compound; system; theory; remark; core-level Rh 3d5/2 binding energy (from the Fermi level, calibrated to one measured line) [eV]; core-level Rh 3d5/2 binding-energy shift (relative to the substrate's own line) [eV]
bare Rh(111); "surface Rh atom (bonded to 9 Rh, and to Cl of the adsorbate; 0.1 Å above the adsorbate-free surface's top heavy atom; one of 5 alike) beside reacted BCl3 (split into BCl2 (on Rh) and Cl (on Rh)), coverage 1.01 per nm²"; RPBE ΔSCF on r2SCAN+rVV10 geometries; "its lab check passed, but had no case like this; other products may be lower"; 306.87; -0.35